monoclinic HfO2 (space group P21/c), vacancy of O, charge -2, spin 1, on the O site with 4 Hf at a mean 2.20 Å, about C1 symmetry, nucleus: Hf with 6 O at 2.10 to 2.26 Å, with the most spin by DD-PBE0 on HSE06 geometries (remark: hardly checked against measurements for such a metal; the ground state is unsure; the orbital term is left out, and may be large; the isotropic part lacks core polarization) → ¹⁷⁷Hf Fermi contact hyperfine interaction 24.6 MHz, ¹⁷⁷Hf anisotropic hyperfine parameter b (A∥ = a + 2b) -3.02 MHz